- Ir2MgSb2Sc2 (space group I-42d), (211) slab: r2SCAN (remark: may be polar) surface energy per unit area 1.16 J m⁻²
- GePa2Sn5 (space group P4/mmm): r2SCAN modulus of rigidity (G) 39 GPa, tensile modulus 101 GPa
- BaMg6Si2As2 (space group R-3m), temperature: 300: Boltzmann equation in PET-MAD, on a structure that the potential relaxed and DFT didn't mean phonon thermal conductivity κ_ph at 300 K from the Peierls-Boltzmann equation with a learned interatomic potential 4.14 W/(m K), maximum directional lattice thermal conductivity κ_lat at T = 300 K (BTE with MLIP force constants) 5.07 W/(m K), lattice thermal conductivity along the least conductive direction at 300 K (BTE, machine-learned potential) 2.29 W/(m K), lattice thermal conductivity anisotropy ratio κ_max/κ_min at 300 K (BTE, machine-learned potential) 2.21, average lattice thermal conductivity without isotope scattering at 300 K from the Boltzmann transport equation with a machine-learned interatomic potential 4.25 W/(m K), average phonon linewidth-to-frequency ratio at 300 K from the Boltzmann transport equation with a machine-learned interatomic potential 1.27 %
- AuNa2P (space group Cmcm), temperature: 600, bands: hse06, carriers: electrons, doping: 19: r2SCAN's bands fitted to HSE06's (with spin-orbit coupling) energy gap E_g of the band structure used, at the HSE06+SOC level 0.67 eV
- W2Mn3Os (space group P63/mmc): Meep, on r2SCAN image contrast of the mask's dense lines 91.3 %, mask-induced best-focus difference between two pitches 11.2 nm
- B6Mg2Ti (space group Pbam), (111) slab: r2SCAN surface energy per unit area 2.35 J m⁻²
- PbMg2O4 (space group Pbam), (021) surface: r2SCAN surface energy per unit area 1.19 J m⁻²
- B2CaO4(I): HSE06, on the structure from r2SCAN ε_∞ (HSE06) 2.65
- F22Hf4K8O2 (space group P-1): r2SCAN+rVV10 volumetric mass density 4.82 g/cm3, energy above the lowest-energy combination of other phases 24 meV per atom, atomization energy per atom 5.24 eV atom⁻¹
- AlGa2Ru (space group P42/mnm), (100) slab: r2SCAN surface energy per unit area 1.53 J m⁻²
- BaMnNd2S4Se (space group I4/mcm), substrate: Si(001): r2SCAN misfit strain for the best simple lattice match to Si(001) 4.0 %, misfit strain for the best symmetry-preserving match to Si(001) 4.0 %, lattice mismatch strain with Si(001) for the best simple match that retains symmetry 4.0 %, minimum matching area on Si(001) within 2% lattice mismatch 133 Å²
- AuO4PdZn2 (space group P2/m): HSE06 net spin moment 0.00 Bohr magnetons per atom